Computed values

Q: What does vdW-DF3-opt2 give for GaGeTe (gallium germanium telluride) (space group R$\bar{3}$m, rhombohedral)?
A: The theoretical density is 5.32 g cm⁻³ and the energy relative to competing phases is 3 meV per atom.
In the lab, it shows a density of 5.46 g/cm³ (rhombohedral, calculated from lattice parameters, X-ray).